- rhombohedral Te4O9 (R-3, rhombohedral): HSE06+D3(BJ) calculated largest eigenvalue gap in the neighborhood of the Fermi level 3.573 eV, calculated energy of the lowest unoccupied state relative to the highest occupied state 3.573 eV